First-principles data

| compound | space group | system | theory | remark | result |
|---|---|---|---|---|---|
| Si0.5Ge0.5(100)-(2×1), with one F on each dimer atom | - | etch step (*Ge)(*Si)(*SiF)GeF + F(g) → (*Si)(*SiF)GeF2 + *Ge• (F• breaking the Ge-Ge back bond), at a site where one Ge atom starts bonded to F at 1.74, Si at 2.40, Si at 2.47, Ge at 2.44 Å, 1.22 nm² cell | r²SCAN+rVV10 | its electronic state is in doubt; one random arrangement of the alloy | d(Ge–F) of the new bond in the product 1.74 Å |
| amorphous In-Ga oxide (In:Ga = 1:5) | - | O atom (bonded to 3 Ga; 2.85 Å from the defect) at interstitial H (charge -1; as a hydroxyl; nearest metals Ga at 2.2 Å, Ga at 2.4 Å, In at 2.7 Å, In at 3.0 Å and Ga at 3.2 Å) | LAK on r²SCAN geometries | such values missed their lab check; a learned potential made the glass; metals trap two of the electrons, and in HSE06 such forms are almost never as stable as charge +1; includes a lasting rearrangement of the glass | ¹⁷O quadrupole coupling constant (C_Q) 4.45 MHz |
| m-zirconium(IV) oxide | - | Nb_Zr–La_Zr pair, charge -1, spin 1/2, about C1 symmetry, nucleus: O with 3 Zr at 2.08 to 2.35 Å, 1 Nb at 2.25 Å and 1 O at 2.39 Å, 2.25 Å from the atom with the most spin | DD-PBE0 on HSE06 geometries | the sign means little, as η is near 1 | electric quadrupole interaction constant eQV_zz/h of O-17 -1.29 MHz |
| SiC (carborundum) | F-43m, #216 | He interstitial at the Si-core 90° Shockley partial dislocation, Burgers vector 1/6⟨112⟩, line along ⟨110⟩, glide plane (111), core structure: glide set, with the double-period reconstruction, one defect per 12.3 Å of line | HSE06 on r²SCAN geometries | not checked against measurements | stable q (core site, EF − EV = Eg/2) 0.00 e; equilibrium charge state q in the bulk for EF = E_VBM + Eg/2 0.00 e |